Crystal; Case; Method; Remark; Result
gaseous [GaH2(OEt)]2; -; PBE0-D3(BJ); -; "d(Ga-H), centre to ligand 1.551 angstrom; d(Ga-O), centre to ligand 1.948 angstrom; q_IAO of the central Ga 0.68 e; net Bader charge on the Ga center 1.46 e; r(M···M) between the two central atoms 2.939 angstrom"
gaseous GaH2(OtBu); -; PBE0-D3(BJ); -; "d(Ga-H), centre to ligand 1.541 angstrom; d(Ga-O), centre to ligand 1.776 angstrom; q_IAO of the central Ga 0.72 e; net Bader charge on the Ga center 1.39 e"
gaseous GaHEt2⁺; doublet, cation of: diethylhydridogallium; ωB97X-D3(BJ); -; "r(Ga-H) (center to ligand) 1.542 angstrom; min. Ga-C distance (centre to ligand) 1.937 angstrom; longest Ga–C distance from the central atom to a ligand 2.266 angstrom; angle between two Ga–C bonds 107 °; minimum bond angle θ(C–Ga–H) 101 °; largest C–Ga–H bond angle 152 °"
gaseous GaH3(NHMe2); -; PBE0-D3(BJ); -; "d(Ga-H), centre to ligand 1.569 angstrom; d(Ga-N), centre to ligand 2.127 angstrom; q_IAO of the central Ga 0.27 e; net Bader charge on the Ga center 1.20 e"
gaseous [GaH2(OMe)]2; -; PBE0-D3(BJ); -; "d(Ga-H), centre to ligand 1.549 angstrom; d(Ga-O), centre to ligand 1.949 angstrom; q_IAO of the central Ga 0.70 e; net Bader charge on the Ga center 1.46 e; r(M···M) between the two central atoms 2.942 angstrom"
gaseous GaH(NMe2)⁺; singlet, cation of: (dimethylamido)hydridogallium; ωB97X-D3(BJ); -; "r(Ga-H) (center to ligand) 1.509 angstrom; d(Ga–N) 1.739 angstrom; H–Ga–N angle 180 °"
gaseous GaH2I; name: dihydridoiodogallium; ωB97X-D3(BJ); -; "r(Ga-H) (center to ligand) 1.554 angstrom; d(Ga–I) 2.467 angstrom; angle between two Ga–H bonds 127 °; H–Ga–I angle 116 °"
gaseous GaH2(NHMe)⁻; doublet, anion of: dihydrido(methylamido)gallium; ωB97X-D3(BJ); the ion is at best metastable; "r(Ga-H) (center to ligand) 1.617 angstrom; d(Ga–N) 1.930 angstrom; angle between two Ga–H bonds 115 °; minimum bond angle θ(H–Ga–N) 108 °; largest H–Ga–N bond angle 109 °"
gaseous GaH2(AsH3); name: (arsine)dihydridogallium; ωB97X-D3(BJ); -; "r(Ga-H) (center to ligand) 1.581 angstrom; d(Ga–As) 2.573 angstrom; As–Ga–H angle 99 °; angle between two Ga–H bonds 122 °"
ligand-exchange pathway from Ga(CH3)3 + Si2H6 to GaH(CH3)2 + CH3SiH2SiH3 in the gas phase; -; ωB97X-D3(BJ); -; "length of the new gallium–hydrogen bond in the first reaction product 1.58 angstrom; BO_Mayer(Ga–H) of the new bond in product 1 0.94; Hirshfeld stockholder charge on the first product's gallium atom 0.47 e; interatomic distance R(Si-C) of the newly created bond in the second product 1.88 angstrom; Mayer bond order of the second product's new silicon–carbon bond 1.11; Hirshfeld charge of the reaction-site Si atom in the second product 0.23 e"
gaseous GaH2Ph⁻; doublet, anion of: dihydrido(phenyl)gallium; ωB97X-D3(BJ); -; "r(Ga-H) (center to ligand) 1.612 angstrom; r(Ga-C) (center to ligand) 2.011 angstrom; C–Ga–H angle 111 °; angle between two Ga–H bonds 115 °"
gaseous GaH3(thf); thf: tetrahydrofuran; PBE0-D3(BJ); -; "d(Ga-H), centre to ligand 1.561 angstrom; d(Ga-O), centre to ligand 2.124 angstrom; q_IAO of the central Ga 0.34 e; net Bader charge on the Ga center 1.24 e"
gaseous GaH(PH3)⁻; doublet, anion of: hydrido(phosphine)gallium; ωB97X-D3(BJ); -; "r(Ga-H) (center to ligand) 1.707 angstrom; d(Ga–P) 2.549 angstrom; H–Ga–P angle 81 °"
gaseous GaH(NH3)⁺; doublet, cation of: amminehydridogallium; ωB97X-D3(BJ); -; "r(Ga-H) (center to ligand) 1.581 angstrom; d(Ga–N) 2.105 angstrom; H–Ga–N angle 106 °"
gaseous GaH2(OH2); name: aquadihydridogallium; ωB97X-D3(BJ); -; "r(Ga-H) (center to ligand) 1.596 angstrom; d(Ga–O) 2.274 angstrom; angle between two Ga–H bonds 119 °; H–Ga–O angle 92 °"
gaseous GaH(NMe2)2⁻; doublet, anion of: bis(dimethylamido)hydridogallium; ωB97X-D3(BJ); the ion is at best metastable; "r(Ga-H) (center to ligand) 1.635 angstrom; min. Ga-N distance (centre to ligand) 1.927 angstrom; longest Ga–N distance from the central atom to a ligand 1.941 angstrom; minimum bond angle θ(H–Ga–N) 107 °; largest H–Ga–N bond angle 113 °; angle between two Ga–N bonds 103 °"